When SiH2I adsorbed on Co/Si-terminated CoSi(100) precovered with 3.4 CH2CHCH2 per nm² (1.17 nm² cell) is calculated with rev-vdW-DF2 (remark: the layer rearranges into a higher form than its reference, and a lower one may exist), the shortest bond from adsorbate Si to surface Co is 2.19 Å, the shortest bond from adsorbate Si to surface Si is 2.63 Å, the shortest bond from adsorbate H to surface Co is 1.55 Å, the shortest bond from adsorbate I to surface Co is 2.71 Å, the longest Si-H bond length within the adsorbate is 1.79 Å and the Si-I bond length within the adsorbate is 2.67 Å.